DFT results

Compound  Symmetry  System  Functional  Remark  Sb–C stretching force constant for the 3 nearest C neighbors [eV/Å²]  Sb–C stretching force constant for the 4th nearest C atom [eV/Å²]
C  Fd-3m  Sb on C's site, neutral, 1 unpaired electron  DFT (r2SCAN)  rough, as its electronic state depends on the k-points; the force constants are rough; sensitive to a small gap between the defect's levels  33.7  31.4